DFT results

With PBE+D3(BJ), we obtain for ZrTiS2Se2 [P3m1] a bulk elastic modulus of 42 GPa. With PBE, we obtain for Ti3ZrO8 [#6] an E_form of -3.12 eV atom⁻¹. With PBE, we obtain for a sheet of Re3Se5S (remark: doubtful) an electron work function of 4.48 eV. Calculations on Sc2AlN3 [I4/mmm] (+1% uniaxial strain along [110]) with SevenNet-0+D3(BJ) (machine-learned potential) yield a frequency of the lowest Γ-point optical mode (negative values denote imaginary frequencies) of -132.5 cm-1.